Computed values

With SCAN, we obtain for PtZn7 [Fm-3m] a mean density of states in a window of roughly ±0.2 eV centred on EF of 0.220 states/eV per atom.
With rVV10, we obtain for F2MnNiO2 [Cmmm, no. 65] (remark: not the ground state; without LO-TO splitting) a highest-frequency Γ mode without LO–TO splitting of 631 cm⁻¹.
With PBEsol, we obtain for SnTi3 [Pm-3m, no. 221] (-2.4% biaxial strain in the (110) plane) a theoretical band-gap energy of 0.0 eV.
Calculations on AlB4N5 [I-4, no. 82] with GFN1-xTB (tight binding) yield a Debye characteristic temperature from elastic data of 1387 K.
Calculations on C5H4N2O3Te2 [P-1, no. 2] with HSE06+D3(BJ) yield a theoretical band-gap energy of 2.7 eV.
With r2SCAN, we obtain for Cu2Se3Si [Cc, no. 9] (+1.5% biaxial strain in the (010) plane) an average electron effective mass of 0.12 m_e.
Calculations on AgAuLa2O4 [P-1, no. 2] (+1% uniaxial strain along [010]) with r2SCAN-L (remark: doubtful) yield a harmonic average of the effective mass of holes over crystal directions of 0.898 m_e.
With HSE06+D3(BJ), we obtain for C14H16N2O6 [P-1] (at 8 GPa) a theoretical minimum direct band gap of 2.490 eV.
Calculations on Al3Ga2NP4 [R3m, no. 160] with HSE06 yield a formation energy of -0.6 eV/atom.
With OFR2, we obtain for RhV7 [I4/mmm, no. 139] a mean density of states in a window of roughly ±0.2 eV centred on EF of 0.884 states/eV per atom.
Calculations on R-Nb2O5 [C2/m] (+0.75% biaxial strain in the (100) plane) with PBEsol yield an average electron effective mass of 0.64 m_e. Experiment gives Nb2O5 (α) an electron mass of 4 m_e (oxygen-deficient, n-type, Seebeck effect).
Calculations on Al3AsSb2 [Cmcm, no. 63] (+2.4% uniaxial strain along [001]) with PBEsol yield an atomic volume of 22 Å³/atom.
With HSE06, we obtain for TaTi5 [P-62m, no. 189] (+1.2% uniaxial strain along [0001]) a theoretical band-gap energy of 0.0 eV.
Calculations on Bi3GeO7 [C2221, no. 20] with PBEsol yield an atomic volume of 14 Å³/atom.
With LDA, we obtain for Ag8TaZr [C2/m, no. 12] an atomic volume of 17 Å³/atom.
Calculations on Cd2Mg3O8Zn3 [Cm, no. 8] with LDA yield a theoretical minimum direct band gap of 0.540 eV.
Calculations on Ba2CoNNa [P4/mmm, no. 123] with PBEsol yield a bulk modulus of 47 GPa.
Calculations on Ga2InN5Sc2 [P1, no. 1] with PET-OMAD-S (machine-learned potential) yield an atomic volume of 11 Å³/atom.
With M06-2X, we obtain for FNbO3Tl2 [I4mm, no. 107] (-1% uniaxial strain along [100]) a theoretical band-gap energy of 5.9 eV.
With r2SCAN, we obtain for Ni3Ti5 [P4/mmm, no. 123] (+1.2% biaxial strain in the (001) plane) an atomic volume of 14 Å³/atom.
Calculations on CoFeNiPt [Pmmm, no. 47] (-0.5% biaxial strain in the (001) plane) with r2SCAN yield a theoretical band-gap energy of 0.0 eV.
Calculations on Hf3Mo2Se9Te [P3m1, no. 156] (at 1 GPa) with r2SCAN+rVV10 yield a relative volume change of -2.674 %.
Calculations on Co4Ni3Ru [C2/m, no. 12] with r2SCAN yield a mean distance between the ruthenium site and the 12 closest atoms of 2.528 angstrom.
Calculations on BPdPt [P2/m, no. 10] (+0.75% biaxial strain in the (001) plane) with r2SCAN yield a theoretical band-gap energy of 0.0 eV.